At the rev-vdW-DF2 level, triclinic NbTa4Ti2 (P-1) shows a DOS within ~0.4 eV of EF of 1.419 states/eV per atom.
At the r²SCAN level, a Se dopant on a N site in InZr2N MAX phase (1 in 8) shows a DOS within ~0.4 eV of EF of 0.411 states/eV per atom.